Q: What does r2SCAN meta-GGA give for Pd₂Bi [I4/mmm]?
A: The shear modulus is 21 GPa and the Young's modulus is 60 GPa.

Q: What does r2SCAN meta-GGA give for the (110) face of La₂Pd₂Pb [P4/mbm]?
A: The surface energy is 1.01 J/m2.